Calculated properties

* hydrogen-terminated Si(001)-2×1 surface with one germanium atom just beneath the reaction site, reaction GeH4(g) + H* → GeH3* + H2(g) (exchange with a surface group; the molecule's Ge atom gives one of its own H atoms to the leaving group, and takes the surface's) at a surface Si atom, slab model with a 2.36 nm² lateral cell: r2SCAN+rVV10 difference in zero-point energy between the transition state and the adsorbed state -0.12 eV, ΔE_ZPE of the TS with respect to the separated reactants -0.09 eV, ZPE shift of the initial-state adsorption energy (before reaction) 0.03 eV, ΔZPE of reaction (separated reactants → separated products) -0.11 eV
* bare TiN film surface, (100) orientation, reaction AlMe3 → AlMe2* + Me* (dissociative adsorption), slab model with a 1.16 nm² lateral cell: r2SCAN+rVV10 (remark: its electronic state is in doubt) difference in zero-point energy between the transition state and the adsorbed state -0.05 eV, ΔE_ZPE of the TS with respect to the separated reactants -0.02 eV, ZPE shift of the initial-state adsorption energy (before reaction) 0.04 eV, zero-point vibrational contribution to the energy of reaction, with the separated reactants as the zero of energy and the product as the final state -0.01 eV
* β-phase Si3N4(0001) with surface group densities of 6.0 nm⁻² (OH) and 6.0 nm⁻² (NH), reaction O-H* + SiMe3(NMe2) → O-SiMe3* + HNMe2 (first ligand exchange), slab model with a 1.50 nm² lateral cell: r2SCAN+rVV10 difference in zero-point energy between the transition state and the adsorbed state 0.07 eV, ΔE_ZPE of the TS with respect to the separated reactants 0.04 eV, ZPE shift of the initial-state adsorption energy (before reaction) -0.03 eV, ΔZPE of reaction (separated reactants → separated products) 0.04 eV
* silanol-terminated alpha-quartz SiO2 (0001) surface, 9.7 OH nm⁻², all geminal, etch step (*O)2SiF2 + HF(g) → (*O)SiF3 + *OH (HF breaking the Si-O back bond, with a neighbouring group of the surface as the proton's relay), periodic surface cell, 1.44 nm² in area: r2SCAN+rVV10 (remark: the saddle covers only a later part of the step) ZPVE correction to the activation barrier from the adsorbed state -0.01 eV, ZPVE correction to the saddle-point energy relative to isolated reactants 0.08 eV